{"formula": "Hf3TiSe7Te", "sg": "P3m1", "xc": "r²SCAN", "remark": "doubtful: it includes the strain energy of another functional's geometry", "formation energy per atom [eV per atom]": -1.4}
{"formula": "Zr3Cr2C2N3", "sg": "I4mm, no. 107", "xc": "r²SCAN", "formation energy per atom [eV per atom]": -1.1}
{"formula": "Ti3Ag2", "sg": "I4/mmm, no. 139", "xc": "optB86b-vdW", "formation energy per atom [eV per atom]": 0.0}
{"formula": "SrCu2Se4", "sg": "I41/a, no. 88", "xc": "GGA-PBEsol", "formation energy per atom [eV per atom]": -0.6}
{"formula": "TaAu3", "sg": "Pmmn, no. 59", "xc": "HSE", "formation energy per atom [eV per atom]": 0.0}
{"formula": "Co2Te", "sg": "Cmcm", "xc": "r2SCAN+rVV10", "remark": "doubtful: it includes the strain energy of another functional's geometry", "formation energy per atom [eV per atom]": 0.0}
{"formula": "Ru3Ir2Co2", "sg": "R-3m, no. 166", "xc": "rMS-RPBEl", "remark": "doubtful: it includes the strain energy of another functional's geometry", "formation energy per atom [eV per atom]": 0.1}
{"formula": "Na2Li4Ac2BiSb3", "sg": "Cm, no. 8", "xc": "HSE", "formation energy per atom [eV per atom]": -0.9}
{"formula": "CoNi5Si6", "sg": "Pmm2", "xc": "HSE", "formation energy per atom [eV per atom]": -0.5}
{"formula": "Mg4AlSe5", "sg": "I4/mmm, no. 139", "xc": "MS0", "remark": "doubtful: it includes the strain energy of another functional's geometry", "formation energy per atom [eV per atom]": -1.1}
{"formula": "CoPdFe6Pt2Ni6", "sg": "Cm", "xc": "PET-OMat-S (machine-learned potential)", "formation energy per atom [eV per atom]": -0.1}
{"formula": "Co2Pt4Ni3", "sg": "C2/m", "xc": "PET-OMat-S (machine-learned potential)", "formation energy per atom [eV per atom]": -0.1}